We ran r2SCAN + T-matrix and Boltzmann transport on Se on N's site in wurtzite AlN [P63mc] (charge +1, no free-carrier scattering, 1e20 defects/cm³, averaged over directions) (remark: this method missed its lab check on dopants that give free carriers; the defect's scattering is probably a little low) and found that its κ_lat(200 K) is 188 W m⁻¹ K⁻¹, its κ_lat(400 K) is 105 W m⁻¹ K⁻¹ and its κ_lat(600 K) is 75.9 W m⁻¹ K⁻¹.

We ran HSE06 (partly with r2SCAN force constants) + T-matrix and Boltzmann transport on the In_C defect in 3C-SiC [F4̄3m, no. 216] (1 × 10^20 defects per cm^3, each with charge +2 and 3 unpaired electrons, no phonon scattering by free carriers) (remark: the same calculation in r2SCAN missed its lab check on dopants that give free carriers; the defect's scattering is probably a little low; leaves out scattering by the defect's spin or reorientation; may not be converged in the phonon mesh; from a small supercell, whose images affect the defect strongly) and found that its κ_lat(200 K) is 222 W m⁻¹ K⁻¹, its κ_lat(400 K) is 154 W m⁻¹ K⁻¹ and its κ_lat(600 K) is 118 W m⁻¹ K⁻¹.

We ran r2SCAN + T-matrix and Boltzmann transport on As on Si's site in beta-Si3N4 [P63/m] (charge -1, As relaxed off the site, like an interstitial beside a vacancy, no free-carrier scattering, 1e20 defects/cm³, averaged over directions) (remark: this method missed its lab check on dopants that give free carriers; the defect's scattering is probably a little low; may not be converged in the phonon mesh; this method makes the pure crystal's conductivity far too high) and found that its κ_lat(200 K) is 118 W m⁻¹ K⁻¹, its κ_lat(400 K) is 65.0 W m⁻¹ K⁻¹ and its κ_lat(600 K) is 47.0 W m⁻¹ K⁻¹.

When B on As's site in zinc-blende InAs [F-43m] (charge -2, no free-carrier scattering, 1e20 defects/cm³) is calculated with r2SCAN + T-matrix and Boltzmann transport (remark: this method missed its lab check on dopants that give free carriers; the defect's scattering is probably a little low; the host's gap nearly or wholly closes in this functional), the κ_lat(200 K) is 26.6 W m⁻¹ K⁻¹, the κ_lat(400 K) is 13.4 W m⁻¹ K⁻¹ and the κ_lat(600 K) is 8.59 W m⁻¹ K⁻¹.

We ran HSE06 (partly with r2SCAN force constants) + T-matrix and Boltzmann transport on the Sc_In defect in ZB InP (neutral, defect concentration 1 × 10²⁰ cm⁻³) (remark: the same calculation in r2SCAN missed its lab check) and found that its κ_lat(200 K) is 41.2 W m⁻¹ K⁻¹, its κ_lat(400 K) is 24.2 W m⁻¹ K⁻¹ and its κ_lat(600 K) is 17.1 W m⁻¹ K⁻¹.

When the Y_Ga defect in zinc-blende GaAs [F4̄3m, no. 216] (neutral, defect concentration 1 × 10²⁰ cm⁻³) is calculated with r2SCAN + T-matrix and Boltzmann transport (remark: this method missed its lab check), the κ_lat(200 K) is 29.3 W m⁻¹ K⁻¹, the κ_lat(400 K) is 17.0 W m⁻¹ K⁻¹ and the κ_lat(600 K) is 12.0 W m⁻¹ K⁻¹.

When the Ge_Al defect in corundum (Al₂O₃) (orientationally averaged, 1×10²⁰ cm⁻³ defects in the -3 charge state, Ge displaced from the lattice site on relaxation, without phonon–carrier scattering) is calculated with r2SCAN + T-matrix and Boltzmann transport (remark: this method missed its lab check on dopants that give free carriers; the defect's scattering is probably a little low; may not be converged in the phonon mesh), the κ_lat(200 K) is 33.2 W m⁻¹ K⁻¹, the κ_lat(400 K) is 17.8 W m⁻¹ K⁻¹ and the κ_lat(600 K) is 12.9 W m⁻¹ K⁻¹.

We ran r2SCAN + T-matrix and Boltzmann transport on the Sc_C defect in cubic C [Fd3̄m, no. 227] (defect charge -1, concentration 1e20 cm⁻³, carrier-phonon scattering not included) (remark: this method missed its lab check on dopants that give free carriers; may not be converged in the phonon mesh) and found that its κ_lat(200 K) is 650 W m⁻¹ K⁻¹, its κ_lat(400 K) is 424 W m⁻¹ K⁻¹ and its κ_lat(600 K) is 381 W m⁻¹ K⁻¹.

We ran HSE06 (partly with r2SCAN force constants) + T-matrix and Boltzmann transport on the Bi_Si defect in Si-I (defect charge +1, concentration 1e20 cm⁻³, carrier-phonon scattering not included) (remark: the same calculation in r2SCAN missed its lab check on dopants that give free carriers; from a small supercell, whose images affect the defect strongly) and found that its κ_lat(200 K) is 78.9 W m⁻¹ K⁻¹, its κ_lat(400 K) is 50.7 W m⁻¹ K⁻¹ and its κ_lat(600 K) is 37.8 W m⁻¹ K⁻¹.

We ran r2SCAN + T-matrix and Boltzmann transport on Co on B's site in BN [F-43m] (charge -1, 3 unpaired electrons, no free-carrier scattering, 1e20 defects/cm³) (remark: this method missed its lab check on dopants that give free carriers; the defect's scattering is probably a little low; leaves out scattering by the defect's spin or reorientation) and found that its κ_lat(200 K) is 538 W m⁻¹ K⁻¹, its κ_lat(400 K) is 302 W m⁻¹ K⁻¹ and its κ_lat(600 K) is 254 W m⁻¹ K⁻¹.

We ran r2SCAN + T-matrix and Boltzmann transport on the Hᵢ defect in corundum-type Ga₂O₃ (defect charge +1, conc. 1E20 cm-3, w/o free-carrier scattering, directional avg.) (remark: this method missed its lab check on dopants that give free carriers; the defect's scattering is probably a little low) and found that its κ_lat(200 K) is 25.3 W m⁻¹ K⁻¹, its κ_lat(400 K) is 11.2 W m⁻¹ K⁻¹ and its κ_lat(600 K) is 7.33 W m⁻¹ K⁻¹.

When the Hf_Zn defect in rhombohedral Ga1 In1 O4 Zn1 [R3m, no. 160] (ordered approximant, 1e20 defects/cc, each with charge +2, excl. free-carrier scattering, directional avg.) is calculated with r2SCAN + T-matrix and Boltzmann transport (remark: this method missed its lab check on dopants that give free carriers; the defect's scattering is probably a little low; the real, disordered material conducts heat much less well), the κ_lat(200 K) is 30.7 W m⁻¹ K⁻¹, the κ_lat(400 K) is 14.3 W m⁻¹ K⁻¹ and the κ_lat(600 K) is 9.55 W m⁻¹ K⁻¹.

When the Sb_B defect in zinc-blende BAs (defect charge +1, spin moment 1 μ_B, 1×10²⁰ defects per cm³, phonon-electron scattering not included) is calculated with HSE06 (partly with r2SCAN force constants) + T-matrix and Boltzmann transport (remark: the same calculation in r2SCAN missed its lab check on dopants that give free carriers; leaves out scattering by the defect's spin or reorientation; from a small supercell, whose images affect the defect strongly), the κ_lat(200 K) is 136 W m⁻¹ K⁻¹, the κ_lat(400 K) is 104 W m⁻¹ K⁻¹ and the κ_lat(600 K) is 88.6 W m⁻¹ K⁻¹.

When the N_O defect in rutile GeO₂ [P4₂/mnm, no. 136] (uncharged, 1 unpaired spin per defect, 1×10^20 defects per cm³, mean over directions) is calculated with HSE06 (partly with r2SCAN force constants) + T-matrix and Boltzmann transport (remark: the same calculation in r2SCAN missed its lab check; leaves out scattering by the defect's spin or reorientation), the κ_lat(200 K) is 90.1 W m⁻¹ K⁻¹, the κ_lat(400 K) is 35.7 W m⁻¹ K⁻¹ and the κ_lat(600 K) is 22.4 W m⁻¹ K⁻¹.

We ran HSE06 (partly with r2SCAN force constants) + T-matrix and Boltzmann transport on the Sb_Ge defect in zinc-blende GeSi (ordered host, 1×10²⁰ defects per cm³ in charge state +1, excluding free-carrier scattering) (remark: the same calculation in r2SCAN missed its lab check on dopants that give free carriers; the real, disordered material conducts heat much less well) and found that its κ_lat(200 K) is 113 W m⁻¹ K⁻¹, its κ_lat(400 K) is 62.9 W m⁻¹ K⁻¹ and its κ_lat(600 K) is 45.1 W m⁻¹ K⁻¹.

When the Sn_Sb defect in B3 AlSb (defect charge -1, concentration 1e20 cm⁻³, carrier-phonon scattering not included) is calculated with r2SCAN + T-matrix and Boltzmann transport (remark: this method missed its lab check on dopants that give free carriers; the defect's scattering is probably a little low; the change in the bonds probably reaches beyond the atoms calculated), the κ_lat(200 K) is 80.8 W m⁻¹ K⁻¹, the κ_lat(400 K) is 38.2 W m⁻¹ K⁻¹ and the κ_lat(600 K) is 23.5 W m⁻¹ K⁻¹.

We ran PBEsol (partly with r2SCAN force constants) + T-matrix and Boltzmann transport on the Oᵢ defect in zinc-blende GaP (defect charge -2, concentration 1e20 cm⁻³, carrier-phonon scattering not included) (remark: the same calculation in r2SCAN missed its lab check on dopants that give free carriers; the defect's scattering is probably a little low) and found that its κ_lat(200 K) is 53.2 W m⁻¹ K⁻¹, its κ_lat(400 K) is 29.4 W m⁻¹ K⁻¹ and its κ_lat(600 K) is 20.9 W m⁻¹ K⁻¹.

We ran PBEsol (partly with r2SCAN force constants) + T-matrix and Boltzmann transport on Sr on Ga's site in wurtzite GaN [P63mc] (charge -1, no free-carrier scattering, 1e20 defects/cm³, averaged over directions) (remark: the same calculation in r2SCAN missed its lab check on dopants that give free carriers; the defect's scattering is probably a little low; from a small supercell, whose images affect the defect strongly) and found that its κ_lat(200 K) is 130 W m⁻¹ K⁻¹, its κ_lat(400 K) is 77.6 W m⁻¹ K⁻¹ and its κ_lat(600 K) is 56.9 W m⁻¹ K⁻¹.

When the C_Al defect in zinc-blende AlAs (charge state q = 0, spin S = 1/2, defect density 1×10²⁰ cm⁻³) is calculated with r2SCAN + T-matrix and Boltzmann transport (remark: this method missed its lab check; leaves out scattering by the defect's spin or reorientation; the change in the bonds probably reaches beyond the atoms calculated), the κ_lat(200 K) is 72.7 W m⁻¹ K⁻¹, the κ_lat(400 K) is 41.4 W m⁻¹ K⁻¹ and the κ_lat(600 K) is 28.7 W m⁻¹ K⁻¹.